First-principles data

compound, system, theory, remark, result
"the aqueous cleavage of the Si-Si bond of Si(OH)F-Si on an edge of a ten-atom cage cut from silicon and capped with H, as on a (100) face (a cluster model of silicon) by HF2⁻", "3 further explicit waters, etchant at 1 mol/L, associative path", PBE0-D3(BJ)/SMD//B3LYP-D4, this method missed its lab check; the change with temperature is unreliable, log10 of the pseudo-first-order Eyring rate constant per bond in s⁻¹ at 80 °C and 1 mol/L etchant 5.7
the aqueous cleavage of the Ti-N bond of Ti(NH2)3-NHTi(NH2)3 (a cluster model of a nitrogen-rich nitride of Ti) by HCl, "3 further explicit waters, etchant at 1 mol/L, its parts already together, direct path with no adduct", r2SCAN-D4/SMD//B3LYP-D4, "this method missed its lab check; the change with temperature is unreliable; the metal has fewer neighbors than in many solids, so may react far more easily than its film; the metal may hold too few waters; ωB97M-V's barriers on metals are below measured ones; forms with a further bridge, which can be much lower, were left out", decadic logarithm of the Eyring–Polanyi rate per bond in s⁻¹ at 80 °C with the pre-formed etchant complex at 1 mol dm⁻³ 5.0
the aqueous cleavage of the Si-N bond of Si(CH3)2(NH2)-NHSiH3 (a cluster model of SiCN) by water (helped by H3PO4), "3 further explicit waters, etchant at 1 mol/L, associative path", ωB97M-V/C-PCM//B3LYP-D4, this method missed its lab check; the change with temperature is unreliable; ωB97M-V's Si-N barriers are far below those from measured etch rates, log10 of the pseudo-first-order Eyring rate constant per bond in s⁻¹ at 80 °C and 1 mol/L etchant 4.8; log10 of the pseudo-first-order Eyring rate constant per bond in s⁻¹ at 160 °C and 1 mol/L etchant 4.3
"aqueous cleavage of the Zn-O bond of Zn(OH)(H2O)2-OSn(OH)3 (a cluster model of an oxide of In, Ga, Zn or Sn, such as IGZO or ITO) by F⁻", "extra explicit waters: 3, etchant: 1 M, path: new group binds to the metal first", PBE0-D3(BJ)/SMD//B3LYP-D4, "this method missed its lab check; the change with temperature is unreliable; the metal has fewer neighbors than in many solids, so may react far more easily than its film; the metal may hold too few waters; ωB97M-V's barriers on metals are below measured ones; forms with a further bridge, which can be much lower, were left out", log10 of the pseudo-first-order Eyring rate constant per bond in s⁻¹ at 80 °C and 1 mol/L etchant 7.5